First-principles data

When one Fe atom on a substrate-free 1T-HfSe2 single layer with an isolated Se vacancy in the upper atomic plane of Se is calculated with RPBE on r2SCAN+rVV10 geometries (remark: the same calculation in r2SCAN+rVV10 missed its lab check), the Eb at the lowest-energy site, relative to the free atom (positive = bound) is 3.25 eV, the saddle-point energy for passing through, measured from the free-atom limit is -1.94 eV, the relative energy of the deepest site (zero: adatom on pristine sheet) is -0.26 eV and the ΔETS for passing through the sheet (ref. adatom on pristine sheet) is 1.05 eV.